Calculated properties

CHCHCHCHCCHC(ads) → CCHCHCHCCHC(ads) + H(ads) on the Ru(10-11) surface by harmonic transition-state theory on rev-vdW-DF2 (remark: this method missed its lab check on barriers) → log10 k_fwd (s⁻¹) at 200 °C 12.1, log10 k_fwd (s⁻¹) at 300 °C 12.4, log10 k_fwd (s⁻¹) at 400 °C 12.6, log10(k_rev/s⁻¹) at 300 °C, per site at unit coverages 5.6